Computed values

compound, symmetry, system, theory, dNN(Mn–Se) at q = +2 [Å]
rock-salt lead selenide, "Fm-3m, cubic", interstitial Mn atom (Mn_i), r²SCAN+rVV10, 2.55